CaMn2(PO4)2 (No. 15)
functional: r²SCAN+U shifted to the HSE06 gap
static index of refraction (electronic only): 1.66
high-frequency relative permittivity: 2.76
real refractive index (589 nm): 1.68
double refraction at long wavelengths: 0.010
birefringence Δn at 589 nm: 0.011
reciprocal dispersive power: 62

Eu2MgH6 (No. 164)
functional: r²SCAN shifted to the HSE06 gap
static index of refraction (electronic only): 2.39
high-frequency relative permittivity: 5.73
real refractive index (589 nm): 2.89
double refraction at long wavelengths: 0.119
birefringence Δn at 589 nm: 0.484
photon energy at which the direct absorption coefficient reaches 1 μm⁻¹: 2.16 eV